First-principles data

Formula & Space group & Theory & Formation energy per atom [eV per atom] \\
\hline
tetragonal intermetallic HfIrAu & I4mm, No. 107 & r²SCAN & -0.67 \\